DFT results

cubic ZnSeO4 [#216] | r2SCAN | ΔE_f: -0.90 eV atom⁻¹ [measured: ZnSeO4 (phase not stated): formation enthalpy -664.73 kJ/mol (298.15 K, solution calorimetry)]